monoclinic La3Pt4As2 (C2/m, no. 12) | r2SCAN meta-GGA | energy of formation: -1.34 eV/atom
orthorhombic Sc3TiSb4 (Cmmm, no. 65) | r2SCAN meta-GGA | energy of formation: -0.93 eV/atom